Calculated properties

| crystal | case | theory | remark | result |
|---|---|---|---|---|
| monoclinic gallium(III) oxide | Fe-In pair (Fe_Ga–In_Ga), charge 0, spin 5/2, on the Ga site with 6 O at a mean 2.00 Å and the Ga site with 6 O at a mean 2.00 Å, about C1 symmetry, nucleus: Fe with 6 O at 1.94 to 2.12 Å, part of the defect and with the most spin | HSE06 | - | net spin on the atom (in its Voronoi cell) 4.306 electrons; net s spin on the atom (in its PAW sphere) 0.012 electrons; net p spin on the atom (in its PAW sphere) 0.021 electrons; net d spin on the atom (in its PAW sphere) 4.236 electrons |
| bare anatase TiO2(101) | reaction Zr(NMe2)4 → Zr(NMe2)3* + NMe2* (dissociative adsorption), 1.16 nm² cell | r2SCAN+rVV10 | crowded by its periodic images; the saddle covers only a later part of the step | change in the cell's outward dipole (at the transition state, from the surface before the step) 0.80 e Å |
| reaction Al(CH3)2(Cp)* → Al(CH3)(Cp)* + CH3* on Al/Co-terminated CoAl(110) | - | r2SCAN+rVV10//rev-vdW-DF2 | the same calculation in rev-vdW-DF2 missed its lab check; an adsorbate's ring lies on the surface, and has nearly left its metal; no saddle, as the path falls straight to the products; the slab's lower magnetic state isn't used | energy of the proposed path's top above the adsorbed reactant 0.07 eV |
| amorphous mixed oxide of indium, gallium and zinc in the atomic proportions 1:4:1 | O atom (bonded to 2 In and 1 Ga; to 1 In and 2 Ga without the defect; 1.65 Å from the defect) at an O vacancy holding one H (charge +1; as H on metal; the missing O was bonded to 1 In and 2 Ga; nearest metals Ga at 2.0 Å, In at 2.1 Å, Ga at 2.2 Å, Ga at 3.1 Å and In at 3.6 Å) | LAK on r2SCAN geometries | such values missed their lab check; a learned potential made the glass | quadrupole coupling C_Q of ¹⁷O 4.99 MHz |
| interstitial N near the interface of SiO2 on Si(001) (model 2) | 1.3 Å into the Si from interface 1, bonded to 3 Si at charge +1, bonded to 3 Si at charge -1 | HSE06 | one site in one model; the defect moves or rebonds away from this site | net spin moment (charge state 0) 1 μB; length of the N atom's shortest bond, to Si (charge state 0) 1.723 Å; intrinsic atomic orbital (IAO) charge of the N atom (charge state 0) -1.05 e; largest Hirshfeld spin of one atom, on Si (charge state 0) 0.32 μB |
| inward oxygen diffusion at ZrSi2(021) (Si-terminated) | axes c < a < b, 1.6 O atoms/nm², from the most stable surface site to the most stable site within 2.58 Å below the surface | RPBE on rescaled rev-vdW-DF2 geometries | not checked against measurements; a lower route may have been missed | overall barrier (without zero-point energy) 2.78 eV |
| zinc blende AlN with Be on 16.7% of the cation sites and Ge on 16.7% of the cation sites | stress-free, one quasi-random Al32Be8Ge8N48 cell | PBEsol | not checked against measurements | energy relative to the wurtzite phase 7.9 meV per formula unit |
| gaseous Si(CH2Ph)(OMe)3 | name: (benzyl)trimethoxysilane | binary-encounter-Bethe (BEB) theory on Hartree-Fock orbitals with an ωB97M-V threshold | this method missed its lab check | peak total electron-impact ionization cross section 29.5 Å² |
| (-111) crystal plane of beta-phase ZrF4, as a surface | ligand transfer F* + Ga(NMe2)3 → NMe2* + GaF(NMe2)2, which hands NMe2 to a top Zr atom (originally bonded to 6 F), 1.80 nm² slab cell | r2SCAN+rVV10 | this method missed its lab check on barriers; a higher saddle may lie on the way; a lower path may exist; a more strongly bound state lies off this path | overall barrier (largest rise from any state to a later one, desorption included) 1.72 eV |
| amorphous oxide of In and Zn in the atomic ratio 1:3 | Zn atom (bonded to 3 O; 3.43 Å from the defect) at an O vacancy (charge 0; the missing O was bonded to 1 In and 3 Zn; nearest metals Zn at 1.8 Å, Zn at 1.9 Å, In at 2.2 Å, Zn at 2.8 Å and Zn at 3.4 Å) | HSE06 on r2SCAN geometries | such values missed their lab check; a learned potential made the glass | quadrupole coupling C_Q of ⁶⁷Zn 54.9 MHz |
| amorphous In-Ga-Zn oxide (In:Ga:Zn = 2:1:3) | O atom (bonded to 4 In; 2.70 Å from the defect) at an O vacancy holding two H (charge 0; as two H on metals; the missing O was bonded to 2 In and 2 Zn; nearest metals In at 2.2 Å, In at 2.2 Å, Zn at 2.4 Å, Zn at 3.1 Å and Zn at 3.1 Å) | r2SCAN | not checked against measurements; a learned potential made the glass; with the core hole its sign may differ | initial-state O 1s binding-energy shift (relative to its element's mean in the defect-free film) 0.03 eV; initial-state O 1s binding-energy shift (relative to the same atom without the defect) -0.13 eV |
| low quartz (silicon dioxide) | Mg-P pair (Mg_Si–P_Si), M_tot = 1 μ_B at q = 0, M_tot = 0 μ_B at q = -1 | r2SCAN | such values missed their lab check | relaxation energy (charge 0, from the geometry of charge -1) 0.72 eV; Huang Rhys factor (charge 0, from the geometry of charge -1) 16; effective phonon energy (charge 0, along the 0/-1 configuration coordinate) 30 meV; relaxation energy (charge -1, from the geometry of charge 0) 0.80 eV; Huang Rhys factor (charge -1, from the geometry of charge 0) 17; effective phonon energy (charge -1, along the 0/-1 configuration coordinate) 33 meV |
| Si3Ge:Ga (P-4m2, [Ga] = 1.9×10²⁰ cm⁻³, 0.521% of Si sites) | ordered alloy, periodic neutral dopants, site beside 2 Si and 2 Ge, undoped r2SCAN lattice, site symmetry mm2, no SOC | r2SCAN | the same calculation in HSE06 missed its lab check; another form is close in energy, and other methods may prefer it | optical effective mass along c (undoped host with as many holes in rigid bands) 0.312 m_e; optical effective mass perpendicular to c (undoped host with as many holes in rigid bands) 0.317 m_e |
| aqueous conversion of [Fe(C10H12N2O8)(OH)]²⁻ (distorted pentagonal bipyramidal, sextet, ligand bound by 2 amine N and 4 carboxyl O) to [Fe(C10H12N2O8)(OH)]²⁻ (octahedral, sextet, ligand bound by 2 amine N and 3 carboxyl O) | ligand, in any protonation state: ethylenediaminetetraacetate | r2SCAN-D4/SMD//B3LYP-D4 with no outer waters | not checked against measurements | standard Gibbs energy change at 25 °C -3.9 kJ/mol |
| gallium(III) phosphide | Ir atom occupying a Ga lattice site (Ir_Ga), minimum-energy configuration at every charge state | HSE06 | not checked against measurements | change in formation energy at a hydrostatic volume change of -1.5% (charge +1, Fermi level at the valence band top) -25 meV; change in formation energy at a hydrostatic volume change of +1.5% (charge +1, Fermi level at the valence band top) 24 meV; change in formation energy at -2% biaxial strain in the (001) plane in the most favourable orientation (charge +1, Fermi level at the valence band top) -74 meV; change in formation energy at +2% biaxial strain in the (001) plane in the most favourable orientation (charge +1, Fermi level at the valence band top) 98 meV; change in formation energy at -1% strain under uniaxial stress along [110] in the most favourable orientation (charge +1, Fermi level at the valence band top) 35 meV; change in formation energy at +1% strain under uniaxial stress along [110] in the most favourable orientation (charge +1, Fermi level at the valence band top) -7 meV |
| first transition state in the aqueous oxidation of the Ge-Si bond of Ge(OH)3-SiH3 (a cluster model of SiGe) by peracetic acid with HF | 3 further explicit waters, etchant at 1 mol/L, its parts already together, multistep oxidation; at this point: Ge-F forms | ωB97M-V/SMD//B3LYP-D4 | - | Ge-Si Wiberg bond order (bond to the leaving group) 0.92; intrinsic atomic orbital charge on the central Ge 1.30 e; intrinsic atomic orbital charge on the leaving Si 0.46 e; Ge-F Wiberg bond order (forming bond) 0.15 |